Calculated properties

r²SCAN gives the (100) surface plane of ordered Mg<sub>0.2</sub>Hg<sub>0.4</sub>Zn<sub>0.4</sub>Te [Imm2] (film thickness 6.7 Å) an ionization potential of 5.04 eV.

r²SCAN gives a Gd<sub>Ba</sub> center in Ba<sub>3</sub>W<sub>2</sub>O<sub>9</sub> [R-3c] (substitution level 1/6) a net spin moment of the cell of 6 μB and a largest spin moment on one atom of 6.887 μB.

PBEsol+DMFT predicts that Mn substituting for Cu in Cu2ZnGaTe4 [I-42m] (1 in 8) has a largest lasting moment of a d shell in the paramagnet of 4.255 μB and a largest instantaneous moment of a d shell of 4.310 μB.

vdW-DF gives a neutral Se vacancy (site 2 of 4) in InBi4Se7 [P-3m1] (36-atom cell, from the pure elements) (remark: doubtful: it includes the strain energy of another functional's geometry) a defect formation energy of 0.81 eV.